Task: estimate the PBEsol on HSE06 geometries result for interstitial O (charge -2; 3.2 Å into the amorphous ZrO2 from the SiO2/ZrO2 interface nearest the channel's lower face; nearest its centre are O at 0.0 Å, Zr at 2.0 Å and Zr at 2.2 Å) in a stack of ZrO<sub>2</sub>/SiO<sub>2</sub>/Si(001) (remark: atoms' shifts narrowly missed their lab check; one small model of the interface; includes a wider rearrangement of the stack).
Answer: initial-state Zr 3d binding energy shift due to the defect, for a single atom 2.0 Å from the defect centre -0.12 eV, initial-state Zr 3d binding energy shift due to the defect, for a single atom 2.2 Å from the defect centre 0.16 eV, initial-state Zr 3d binding energy shift due to the defect, for a single atom 2.3 Å from the defect centre 0.18 eV, initial-state O 1s binding energy shift due to the defect, for a single atom 2.5 Å from the defect centre -0.44 eV, defect-induced O 1s XPS binding energy shift in the initial-state approximation for the one atom of the lower-valued of 2 types located 2.6 Å from the center of the defect -0.29 eV and initial-state ΔBE(O 1s) due to the defect (single atom, higher ΔBE of 2 site types 2.6 Å from defect center) -0.06 eV